At the r2SCAN meta-GGA level, Ga5NiLu (P4/mmm) (+4.5% equibiaxial strain in (001), other strain components zero) shows a mean distance to the nearest neighbour of 2.666 Å, a shortest distance from Ni to its first shell of neighbours of 2.542 Å and a longest distance from Ni to its first shell of neighbours of 2.542 Å.
According to r2SCAN meta-GGA, HfMo3W2N6 (P3m1) (on the lattice of HfMo3Cr2N6) has a mean distance to the nearest neighbour of 2.136 Å and a mean distance from the W site to its 6 nearest neighbours of 2.135 Å.
According to r2SCAN+rVV10, AlBNAs (P3m1) (on the lattice of AlBNP) has a mean distance to the nearest neighbour of 1.816 Å and a mean distance from the As site to its first shell of neighbours of 2.004 Å.
At the HSE06 hybrid DFT level, chalcopyrite cadmium tin diphosphide (I-42d) (sheared by +5.4% between the [110] and [001] axes) shows a mean distance to the nearest neighbour of 2.519 Å, a shortest distance from P to its first shell of neighbours of 2.496 Å and a longest distance from P to its first shell of neighbours of 2.600 Å.
According to GGA-PBEsol, Li4La4SiGe3 (C2) (at the lattice parameters of La4Zn4SiGe3) has a mean distance to the nearest neighbour of 2.677 Å and a mean distance from the Li site to its 3 nearest neighbours of 2.458 Å.
According to HSE06 hybrid DFT, Sc2S2Se (Immm) (+3% shear strain between [001] and [100]) has a mean distance to the nearest neighbour of 2.568 Å, a shortest distance from Se to its first shell of neighbours of 2.663 Å and a longest distance from Se to its first shell of neighbours of 2.735 Å.
At the r2SCAN meta-GGA level, Ta2Bi2PbO9 (I4/mmm) (at the lattice parameters of BaBi2Ta2O9) shows a mean distance to the nearest neighbour of 2.117 Å and a mean distance from the Pb site to its 12 nearest neighbours of 2.789 Å.
According to rev-vdW-DF2, copper monoxide (Cmce) (at the lattice parameters of SnO) has a mean distance to the nearest neighbour of 1.935 Å and a mean distance from the Cu site to its 4 nearest neighbours of 2.170 Å.
At the HSE06 hybrid DFT level, NiSiS (Pca21) (at the lattice parameters of PtSiS) shows a mean distance to the nearest neighbour of 2.276 Å and a mean distance from the Ni site to its 6 nearest neighbours of 2.421 Å.
At the r2SCAN meta-GGA level, ScTe2 (Immm) (+1.5% uniaxial strain along [010], other dimensions held) shows a mean distance to the nearest neighbour of 2.923 Å, a shortest distance from Sc to its first shell of neighbours of 2.891 Å and a longest distance from Sc to its first shell of neighbours of 3.229 Å.
At the r2SCAN meta-GGA level, Cd3Ag2Au4 (C2/m) (-2.4% equibiaxial strain in (010), other strain components zero) shows a mean distance to the nearest neighbour of 2.775 Å, a shortest distance from Cd to its first shell of neighbours of 2.708 Å and a longest distance from Cd to its first shell of neighbours of 3.020 Å.
At the r2SCAN meta-GGA level, SnHf3 (Pm-3n) (at the lattice parameters of Nb3Sn) shows a mean distance to the nearest neighbour of 2.729 Å and a mean distance from the Hf site to its 14 nearest neighbours of 3.081 Å.
According to GGA-PBEsol, Cu4Ni3Ru (Cmm2) (sheared by +1.12% between the [010] and [100] axes) has a mean distance to the nearest neighbour of 2.465 Å, a shortest distance from Ru to its first shell of neighbours of 2.443 Å and a longest distance from Ru to its first shell of neighbours of 2.595 Å.
At the r2SCAN meta-GGA level, PtIrSr2Si2 (P-4m2) (sheared by +5.4% between the [100] and [001] axes) shows a mean distance to the nearest neighbour of 2.672 Å, a shortest distance from Sr to its first shell of neighbours of 3.177 Å and a longest distance from Sr to its first shell of neighbours of 3.460 Å.
According to r2SCAN meta-GGA, MgYNi4 (F-43m) (+2% uniaxial strain along [110], other dimensions held) has a mean distance to the nearest neighbour of 2.580 Å, a shortest distance from Mg to its first shell of neighbours of 2.854 Å and a longest distance from Mg to its first shell of neighbours of 3.034 Å.
According to r2SCAN+D3(BJ), GeP2O6F2 (P-3) (at the lattice parameters of TiP2O6F2) has a mean distance to the nearest neighbour of 1.552 Å and a mean distance from the Ge site to its 6 nearest neighbours of 1.877 Å.
According to r2SCAN meta-GGA, TaTiCrC3 (Imm2) (at the lattice parameters of CrZrTaC3) has a mean distance to the nearest neighbour of 2.230 Å and a mean distance from the Ti site to its 6 nearest neighbours of 2.241 Å.
At the r2SCAN meta-GGA level, Pt2RuTiSi5 (P3m1) (uniaxially strained by +1.5% along [0001], zero transverse strain) shows a mean distance to the nearest neighbour of 2.473 Å, a shortest distance from Pt to its first shell of neighbours of 2.489 Å and a longest distance from Pt to its first shell of neighbours of 2.641 Å.
At the HSE06 hybrid DFT level, LuY3La2O9 (P3m1) (+1.6% equibiaxial strain in (10-10), other strain components zero) shows a mean distance to the nearest neighbour of 2.323 Å, a shortest distance from O to its first shell of neighbours of 2.235 Å and a longest distance from O to its first shell of neighbours of 3.218 Å.
According to r2SCAN meta-GGA, VNb6 (R-3) (+1.5% equibiaxial strain in (0001), other strain components zero) has a mean distance to the nearest neighbour of 2.816 Å, a shortest distance from Nb to its first shell of neighbours of 2.815 Å and a longest distance from Nb to its first shell of neighbours of 3.361 Å.
According to HSE06 hybrid DFT, LuBiH2O2S2 (Pm) (on the lattice of YLuH2O2S2) has a mean distance to the nearest neighbour of 1.736 Å and a mean distance from the Bi site to its 3 nearest neighbours of 2.492 Å.
According to r2SCAN+D3(BJ), Cu2In2O2SSe (P4mm) (on the lattice of Cu2Bi2O2SSe) has a mean distance to the nearest neighbour of 2.286 Å and a mean distance from the In site to its 4 nearest neighbours of 2.190 Å.
According to GGA-PBEsol, Heusler InAg2Gd (sheared by +6.75% between the [110] and [001] axes) has a mean distance to the nearest neighbour of 2.880 Å, a shortest distance from Gd to its first shell of neighbours of 2.948 Å and a longest distance from Gd to its first shell of neighbours of 3.030 Å.
At the r2SCAN meta-GGA level, MgLaNi2Sb2 (P-3m1) (on the lattice of MgLaNi2As2) shows a mean distance to the nearest neighbour of 2.577 Å and a mean distance from the Sb site to its 10 nearest neighbours of 2.776 Å.